Simulation summary

| Formula | Symmetry | System | Method | Tensile surface stress τ averaged over in-plane directions [N/m] |
|---|---|---|---|---|
| Pd7P3(10-11) surface | R-3, no. 148 | outermost layer Pd, subsurface P | r²SCAN | 0.8 |
| MgNb2O6(001) surface | P4_2/mnm, no. 136 | outermost layer a half layer of MgO2, subsurface NbO2 | r²SCAN | -2.1 |